First-principles data

At the r2SCAN+rVV10 level, a freestanding (111)-oriented Hf<sub>0.5</sub>Zr<sub>0.5</sub>O<sub>2</sub> thin film 10 cation layers thick, cut from the ferroelectric orthorhombic Pca2_1 phase (polarization along the c axis, alternating Hf/Zr layers, per 45 Å² surface cell: 4 adsorbed H<sub>2</sub>O per side, 1 H⁺ moved from the positive to the negative side) (remark: not checked against measurements) shows an interlayer relaxation between cation layers 7 and 8 relative to the bulk (numbered from the positive polar surface) of 0.0 %, an interlayer relaxation between cation layers 8 and 9 relative to the bulk (numbered from the positive polar surface) of -0.1 % and an interlayer relaxation between cation layers 9 and 10 relative to the bulk (numbered from the positive polar surface) of -0.3 %. According to r2SCAN+rVV10, a free-standing (110) film of 8 cation layers cut from cubic (Fm-3m) ZrO2 (with 3 H2O taken up on each face per 36 Å² cell) (remark: not checked against measurements; the film left that phase as it relaxed, and what it became depends on the search; some molecules are loosely bound and turn easily; sensitive to the arrangement of H) has a deviation of the cation interplanar spacing d_7,8 from its bulk value (planes indexed from the higher-vacuum-level surface) of -7.2 %.